HfTe8 (P-31m) | r2SCAN+rVV10 | exfoliation energy per unit area 18.8 meV/Å^2 | E_exf (no vdW term) 4.8 meV/Å^2
Hg3O2(SO4) (P31) | r2SCAN+rVV10 | exfoliation energy per unit area 40.0 meV/Å^2
CuHf2Ge2Se6 (Pmn21) | r2SCAN+D4 | exfoliation energy per unit area 27.5 meV/Å^2 | E_exf (no vdW term) 11.9 meV/Å^2
Ta7S12 (P-31m) | r2SCAN+rVV10 | exfoliation energy per unit area 27.1 meV/Å^2 | E_exf (no vdW term) 5.9 meV/Å^2
AlTa4Se9 (P3m1) | r2SCAN+D4 | exfoliation energy per unit area 11.0 meV/Å^2 | E_exf (no vdW term) 5.7 meV/Å^2
RhTeBr (Pmmn) | r2SCAN+rVV10 | exfoliation energy per unit area 19.5 meV/Å^2
As2Te3 (P-3c1) | r2SCAN+rVV10 | exfoliation energy per unit area 17.7 meV/Å^2
Ni3(HNO3)2(NO3)6 (P21/c) | r2SCAN+U+rVV10 | exfoliation energy per unit area 11.6 meV/Å^2